DFT results

rutile titania, Ir_{Ti} defect, charge +3, spin 1, about D2h symmetry, nucleus: O with 3 Ti at 1.93 to 2.01 Å, 3.5 Å from the atom with the most spin, mean of 4 alike by r²SCAN on HSE06 geometries (remark: the ground state is unsure; in a test radical the isotropic part was over 25% off the all-electron value) => Fermi contact hyperfine coupling a_iso of ¹⁷O -0.95 MHz, axial component of the ¹⁷O hyperfine tensor, (A∥ − A_iso)/2 -1.16 MHz
ordered Hf0.5Zr0.5O2 [Pc], Sr_{Hf}-Ti_{Hf} complex, polar orthorhombic phase, Hf and Zr in alternate (001) planes, charge -1, spin 1/2, about C1 symmetry, nucleus: O with 1 O at 2.07 Å, 1 Hf at 2.08 Å, 1 Zr at 2.10 Å and 1 Sr at 2.33 Å, with the most spin by r²SCAN on HSE06 geometries (remark: this charge is never the stable one; in a test radical the isotropic part was over 25% off the all-electron value) => Fermi contact hyperfine coupling a_iso of ¹⁷O -85.7 MHz, axial component of the ¹⁷O hyperfine tensor, (A∥ − A_iso)/2 -90.4 MHz
zincite (zinc(II) oxide), Cu_{Zn}-N_{O} complex, charge -1, spin 1/2, about C3v symmetry, nucleus: O with 4 Zn at 1.95 to 2.01 Å, 3.8 Å from the atom with the most spin, mean of 6 alike by r²SCAN on HSE06 geometries (remark: in a test radical the isotropic part was over 25% off the all-electron value) => Fermi contact hyperfine coupling a_iso of ¹⁷O 1.44 MHz, axial component of the ¹⁷O hyperfine tensor, (A∥ − A_iso)/2 -0.14 MHz
alpha-aluminum oxide, Ta_{Al} defect, charge +1, spin 1/2, about C1 symmetry, nucleus: O with 3 Al at 1.84 to 2.01 Å and 1 Ta at 1.99 Å, 1.99 Å from the atom with the most spin by r²SCAN on HSE06 geometries (remark: in a test radical the isotropic part was over 25% off the all-electron value) => Fermi contact hyperfine coupling a_iso of ¹⁷O -7.02 MHz, axial component of the ¹⁷O hyperfine tensor, (A∥ − A_iso)/2 -7.93 MHz